crystal  functional  remark  result
SiFI2 adsorbed on Si-terminated NbSi2(10-12)  rev-vdW-DF2  this method missed its lab check; some starts fell apart, so it may be short-lived  formation energy (against HF(g), SiH4(g), HI(g) and H2(g)) -3.88 eV
gas-phase dissociation SnH3(SMe)⁻ → SnH2(SMe) + H⁻  ωB97M-V//ωB97X-D3(BJ)  not checked against measurements  dissociation energy at 0 K 2.50 eV